DFT results

- α-AlF3, (11-20) surface, reaction Al* + 3 F* + H2(g) → Al vacancy + AlHF2(g) + HF(g) at a top Al atom (originally bonded to 5 F), lateral cell area of 1.39 nm²: RPBE//r²SCAN+rVV10 (remark: r2SCAN+rVV10 missed its lab check on which materials etch) overall reaction energy per atom removed 3.66 eV
- 4H-SiC, nearest-neighbor O_C–B_C pair, 4H polytype, charge 0, spin 1/2, on the hexagonal site of C and the quasi-cubic site of C, about Cs symmetry, nucleus: Si with 3 C at 1.86 to 1.87 Å, with the most spin: PBEsol on HSE06 geometries (remark: the isotropic part lacks core polarization) ²⁹Si a_iso -255 MHz, silicon-29 dipolar hyperfine coupling constant (A∥ − A_iso)/2 -52.9 MHz
- amorphous In-Zn oxide (In:Zn = 1:5), O atom (bonded to 2 In and 3 Zn at 1.95 to 2.52 Å), defect-free, quenched sample 1: LAK on r²SCAN geometries (remark: such values missed their lab check; a learned potential made the glass) ¹⁷O C_Q -1.65 MHz
- loss of one H atom from adsorbed SiH3 to the surface, forming SiH2* and H*, on Si-terminated Mo5Si3(110): rev-vdW-DF2 length of the breaking Si-H bond in the transition state 1.83 angstrom, imaginary frequency of the transition state (magnitude, rigid slab) 157 cm^-1, net adsorbate charge at the transition state from Bader analysis -0.13 e, ΔZPE‡ (forward) -0.06 eV
- fluorinated β-Ga2O3(010) with 11.6 F/nm², reaction Ga* + 3 F* + 3 H2O(g) → Ga vacancy + Ga(OH)3(g) + 3 HF(g) at a top Ga atom (originally bonded to 3 F and 2 O), lateral cell area of 1.37 nm²: RPBE//r²SCAN+rVV10 (remark: r2SCAN+rVV10 missed its lab check on which materials etch; the surface is metastable, as it has a lower form) overall reaction energy per atom removed 2.93 eV
- surface reaction Al(N(CH3)2)(CH3)(ads) → Al(CH3)(ads) + N(CH3)2(ads) on the Al termination of Al3Ti(110): optB88-vdW//rev-vdW-DF2 (remark: the same calculation in rev-vdW-DF2 missed its lab check) activation energy (E_a) relative to the adsorbed reactant state 0.79 eV
- non-crystalline In-Zn oxide of metal composition In:Zn = 1:2, Zn atom (bonded to 4 O; 3.88 Å from the defect) at an O vacancy (charge +2; the missing O was bonded to 3 In and 2 Zn; nearest metals Zn at 2.2 Å, In at 2.4 Å, In at 2.4 Å, Zn at 2.4 Å and In at 2.6 Å): r2SCAN (remark: not checked against measurements; a learned potential made the glass; without the cell's charged background, about 0.2 eV higher per unit of positive charge; with the core hole its sign may differ) initial-state Zn 1s core-level binding energy shift relative to the Zn average in the defect-free film 0.58 eV, initial-state ΔBE(Zn 1s) vs. the same atom without the defect 0.06 eV
- first transition state in the aqueous cleavage of the Si-Si bond of Si(OH)3-SiH2BH3⁻ (a cluster model of boron-doped silicon) by HF, 3 further explicit waters, etchant at 1 mol/L, associative path; at this point: Si-F forms: ωB97M-V/SMD//B3LYP-D4 WBI of the Si–Si bond to the leaving group 0.91, intrinsic atomic orbital partial charge on the central silicon atom 1.50 e, IAO partial charge of the leaving silicon atom 0.27 e, Wiberg bond order (WBO) of the forming silicon–fluorine bond 0.16
- a shorted capacitor of wurtzite AlN (0001) between Si-ended NiSi2(001) electrodes, 8 cation planes thick, fluorite-type NiSi2 strained to fit the film, abrupt single-domain model, at the interface that the polarization points toward: r²SCAN+rVV10 (remark: not checked against measurements; an electrode reconstructed) distance between the film's outermost cation plane and the first electrode plane 2.45 angstrom, buckling of the first electrode layer 0.07 angstrom, areal Bader charge density of the nearer half of the electrode -5.58 e/nm², mean N Bader charge (outermost N sites of the film) -2.39 e, greatest out-of-plane protrusion of the film's N atoms past its interfacial cation layer -0.60 angstrom
- tetragonal BaTiO3 with a 180° domain wall parallel to (110), equibiaxial strain of -1.5% transverse to the polar axis: HSE06 on r²SCAN+rVV10 geometries (remark: not checked against measurements) domain-wall energy 22.9 mJ/m²
- Cu2O(100) with 5.6×10¹⁴ cm⁻² bridging OH (copper native oxide model), reaction O-H* + Si(nPr)(OMe)3 → O-Si(nPr)(OMe)2* + MeOH (Si(nPr)(OMe)3 = trimethoxy(propyl)silane), at a gas pressure of 10 Pa, in a 1.43 nm² simulation cell: transition-state theory on r²SCAN+rVV10 (remark: this method missed its lab check on sticking probabilities) log10 of the net rate per site in s⁻¹ at 150 °C, ignoring competing reactions -3.7, log10 of the net rate per site in s⁻¹ at 250 °C, ignoring competing reactions -3.9, log10 of the net rate per site in s⁻¹ at 350 °C, ignoring competing reactions -4.0, log10 of the net rate per site in s⁻¹ at 450 °C, ignoring competing reactions -4.1
- InGaZnO4 (amorphous, bare surface), surface O atom (bonded to 2 Ga, and to Cl of the adsorbate; 0.3 Å below the adsorbate-free surface's top heavy atom) beside intact adsorbed Cl2, at a coverage of 0.86/nm²: r²SCAN ΔSCF on r²SCAN+rVV10 geometries (remark: its lab check passed, but had no case like this; one small patch, and a learned potential made the glass; partly dissociated, with a bond stretched by over 18%; at best metastable, as a reacted form is lower) O 1s core-electron binding energy (CEBE) from the adsorbate-free substrate's vacuum level on a scale anchored to one measured line 537.17 eV, O 1s BE shift from the substrate signal 1.13 eV, initial-state contribution to the substrate-referenced oxygen 1s binding-energy shift 1.62 eV, final-state contribution to the O 1s core-level shift relative to the substrate peak -0.49 eV